platinum (111) surface under a 3% biaxial tension by GGA-PBEsol -> d-band center position of Pt in the first atomic layer, with EF as zero -2.20 eV